Calculated properties

Task: estimate the GGA-PBEsol result for ZrMoP₂ [Imm2].
Answer: ΔHf -1.0 eV/atom

Q: What does GGA-PBE give for MnFeCo [Fmm2]?
A: The ΔHf is 0.1 eV/atom.